[r²SCAN on HSE06 geometries] α-quartz silica (P3221), pair made of substitutional B on the Si site and substitutional S on the O site, charge 0, spin 1/2, about C1 symmetry, nucleus: O with 2 Si at 1.61 Å, 3.19 Å from the atom with the most spin (remark: in a test radical the isotropic part was over 25% off the all-electron value): isotropic hyperfine interaction with the oxygen-17 nucleus = -7.59 MHz, anisotropic ¹⁷O hyperfine coupling constant b (A∥ = a + 2b) = -2.34 MHz
[PBEsol on HSE06 geometries] alpha-alumina (R-3c), pair made of substitutional Zn on the Al site and the Cu interstitial, charge +1, spin 1/2, about C1 symmetry, nucleus: O with 4 Al at 1.91 to 2.10 Å and 1 Cu at 1.97 Å, 1.97 Å from the atom with the most spin: isotropic hyperfine interaction with the oxygen-17 nucleus = -25.9 MHz, anisotropic ¹⁷O hyperfine coupling constant b (A∥ = a + 2b) = -15.4 MHz, electric quadrupole interaction constant eQV_zz/h of O-17 = 2.08 MHz, Voronoi atomic spin population ρ = 0.087 electrons
[r²SCAN on HSE06 geometries] monoclinic hafnium oxide, substitutional Os on the Hf site, charge +3, spin 1/2, about C1 symmetry, nucleus: O with 1 Os at 1.94 Å and 3 Hf at 2.27 to 2.43 Å, 1.94 Å from the atom with the most spin (remark: in a test radical the isotropic part was over 25% off the all-electron value): isotropic hyperfine interaction with the oxygen-17 nucleus = -10.9 MHz, anisotropic ¹⁷O hyperfine coupling constant b (A∥ = a + 2b) = -15.2 MHz
[r²SCAN on HSE06 geometries] HfZrO4 (Pc), Si on Hf's site next to Si on Hf's site, polar orthorhombic phase, Hf and Zr in alternate (001) planes, charge -1, spin 1/2, about C1 symmetry, nucleus: O with 1 Si at 1.67 Å and 2 Zr at 2.19 to 2.38 Å, 2.38 Å from the atom with the most spin (remark: this charge is never the stable one; in a test radical the isotropic part was over 25% off the all-electron value): isotropic hyperfine interaction with the oxygen-17 nucleus = -5.64 MHz, anisotropic ¹⁷O hyperfine coupling constant b (A∥ = a + 2b) = -3.29 MHz